InGaSe3 (P63/mmc, hexagonal) by r2SCAN => calculated density 5.616 g/cm3, ⟨dNN⟩ 2.597 angstrom, lattice parameter along the a axis 4.188 angstrom, lattice parameter c 16.41 angstrom, avg. 1NN shell distance (Se site) 2.678 angstrom
HfSnPtS6 (P-31m) by r2SCAN+rVV10 => calculated density 5.768 g/cm3, ⟨dNN⟩ 2.441 angstrom, lattice parameter along the a axis 6.197 angstrom, lattice parameter c 11.85 angstrom
InGaPSb (Pmmm) by PBEsol => calculated density 6.685 g/cm3, ⟨dNN⟩ 2.942 angstrom, lattice parameter along the a axis 3.596 angstrom, b 4.658 angstrom, lattice parameter c 5.002 angstrom, average P-site bond length (12 nearest neighbors) 3.147 angstrom
CaSiBr6 (R-3, rhombohedral) by HSE06 => calculated density 3.877 g/cm3, ⟨dNN⟩ 2.474 angstrom, lattice parameter along the a axis 6.678 angstrom, lattice parameter c 18.22 angstrom, avg. 1NN shell distance (Br site) 2.404 angstrom